Computed values

## Bi2MgO6 (P-31m)
r2SCAN meta-GGA results
atomic volume: 12.9 Å^3/atom

## KIn3Ta3WO12 (R-3m, No. 166)
r2SCAN meta-GGA results
calculated band gap E_g: 0.00 eV

## LaCo3Ni2 (P6/mmm)
r2SCAN meta-GGA results
remark: the magnetic order is undecided
magnetic moment per atom: 0.85 μB/atom

## Si2O3Cl2 (R-3, No. 148)
r²SCAN+rVV10 results
magnetic moment per atom: 0.00 μB/atom

## GaCrO3 (R32, No. 155)
r²SCAN+U results
atomic volume: 9.7 Å^3/atom

## LiMg2Al2PTe4 (P2_1, No. 4)
HSEsol results
formation energy from the elements: -0.84 eV/atom

## ScGe2 (Cmcm, No. 63)
r²SCAN+rVV10 results
bulk elastic modulus: 89 GPa

## Al5Si4C4N5 (P3m1, No. 156)
G0W0@r²SCAN results
calculated direct–fundamental quasiparticle gap difference (G₀W₀, electron–hole interaction neglected): 1.23 eV